Simulation summary

| formula | system | functional | remark | net GPC (Ru, 100 °C) [atoms/nm²] | net GPC (Ru, 200 °C) [atoms/nm²] |
|---|---|---|---|---|---|
| thermal ALD of Ru on Ru(0001) from Ru(CH2CHCHCH2)(PhEt), then N2O | doses: 10 Pa for 2 s then 100 Pa for 10 s, with 5 s purges, PhEt: ethylbenzene | a mean-field microkinetic model on r²SCAN+rVV10//rev-vdW-DF2 (worse than guessing on published processes) | this model missed its lab check; the precursor already loosens a ligand as it lands; the model has no sink for the precursor's carbon, so any that stays limits growth; no growth of Ru, with solid C favoured; that may be false, as this functional puts deposition too far uphill | 0.00 | 0.00 |